Simulation summary

HSE06+rVV10 on r²SCAN+rVV10 geometries run on one lithium atom on an unsupported 1H-phase MoSe2 monolayer with one selenium vacancy on the upper side (remark: the same calculation in r2SCAN+rVV10 missed its lab check; the top is a crossing of two electronic states) finished: energy relative to the free atom (at the transition state for passing through) = 0.65 eV, energy relative to an adatom on the pristine sheet (at the transition state for passing through) = 2.28 eV
HSE06+rVV10 on r²SCAN+rVV10 geometries run on isolated Fe atom on suspended single-layer h-BN containing a hexavacancy whose 6 edge atoms are each passivated by one H (remark: the same calculation in r2SCAN+rVV10 missed its lab check; a lower path may be missing) finished: energy relative to the free atom (at the transition state for passing through) = 1.08 eV, energy relative to an adatom on the pristine sheet (at the transition state for passing through) = 1.07 eV
r²SCAN+rVV10 run on one Li adatom on free-standing monolayer 1H-MoS2 with two S vacancies, one per face at the closest possible separation, under 2% biaxial tensile strain (remark: this method missed its lab check; the path crosses beside the opening) finished: energy relative to the free atom (at the transition state for passing through) = 1.33 eV, energy relative to bulk Li (at the transition state for passing through) = 2.95 eV, energy relative to an adatom on the pristine sheet (at the transition state for passing through) = 3.56 eV
RPBE on rev-vdW-DF2 geometries run on one yttrium atom on an unsupported 1H-phase NbS2 monolayer with one sulfur vacancy on the upper side (remark: the same calculation in r2SCAN+rVV10 missed its lab check) finished: energy relative to the free atom (at the transition state for passing through) = -2.86 eV, energy relative to an adatom on the pristine sheet (at the transition state for passing through) = 3.54 eV
HSE06+rVV10 on r²SCAN+rVV10 geometries run on one tantalum atom on an unsupported, defect-free monolayer of GaSe (remark: the same calculation in r2SCAN+rVV10 missed its lab check; the highest hop lies on one face, not in the crossing) finished: energy relative to the free atom (at the transition state for passing through) = -1.21 eV
RPBE on r²SCAN+rVV10 geometries run on single Cd atom on freestanding pristine monolayer 1T-HfSe2 (remark: the same calculation in r2SCAN+rVV10 missed its lab check; may not be converged) finished: energy relative to the free atom (at the transition state for passing through) = 4.02 eV
r²SCAN+rVV10 run on S/h-BN (one atom on a free-standing monolayer with a single N vacancy), the relaxed defect's two sides differ, and one is called the upper (remark: r2SCAN+rVV10 missed the one such barrier measured) finished: energy relative to the free atom (at the transition state for passing through) = -4.16 eV, energy relative to an adatom on the pristine sheet (at the transition state for passing through) = -3.42 eV
HSE06+rVV10 on r²SCAN+rVV10 geometries run on one Co atom on free-standing single-layer 1T-PtSe2 with one Pt atom removed (remark: the same calculation in r2SCAN+rVV10 missed its lab check; may not be converged) finished: energy relative to the free atom (at the transition state for passing through) = -1.72 eV, energy relative to an adatom on the pristine sheet (at the transition state for passing through) = -0.06 eV